First-principles data

With r²SCAN, we obtain for Mo at the coincidence interface of Rh(111) with Ta-terminated WC-type TaN(0001) (most stable site, one solute atom per 1.00 nm², matched at 16:13 surface cells, rotated by 13.9°, TaN strained by 1.5% and 1.5%) (remark: an idealized interface, with no sites tried inside the TaN) a d_min(Mo-Rh) at the Mo solute of 2.65 angstrom, a Mo solute charge from Bader analysis of 1.05 e and a Voronoi volume VV of solute Mo of 13.6 Å3.